Calculated properties

Compound  Space group  Theory  Mean atomic volume [Å³/atom]
Zn3PI3  Pm  DFT (r2SCAN)  30
Zr2N  R-3m  DFT (LDA)  16